optB88-vdW//r2SCAN+rVV10 predicts that the reaction [C4H10O3Si]H* + RuO4 → [C4H10O3Si]ORuO2(OH)* at a full inhibitor layer of butyltrihydroxysilane (bound by Si(nBu)(OH)3 → SiC4H11O3* + H*; 2.8 per nm²) on methylated amorphous SiO2 (a model of SiOCH), with 2.8 Si-CH3 and 1.4 OH per nm² (1.45 nm² cell) (remark: not checked against measurements; one patch of a glass that a learned potential made; the slab may have a lower form) has a reaction energy from the separated reactants to the adsorbed products of -0.90 eV.

PBEsol on r2SCAN geometries predicts that Au migration by the interstitial mechanism in WSi2 (space group I4/mmm) (remark: not checked against measurements) has an activation energy for migration within the (001) plane of 1.54 eV and an upper bound on the 3D migration barrier of 3.62 eV.

LAK on r2SCAN geometries gives a Ga atom (bonded to 5 O at 1.87 to 2.09 Å) in amorphous Ga2O3 (defect-free, quenched sample 1) (remark: such values missed their lab check; a learned potential made the glass) a ⁷¹Ga quadrupolar coupling constant C_Q of -15.5 MHz.

rev-vdW-DF2 gives the reaction CH3CH2CH2* → CH3CH2CH* + H* on Al-terminated γ-TiAl(110) a C–H distance in the transition state, breaking bond of 1.50 Å, an abs(ν_imag) at the TS, rigid slab of 994 cm-1, a q_Bader(ads) at the TS of -1.50 e and an E_ZPE(TS) − E_ZPE(IS) of -0.20 eV.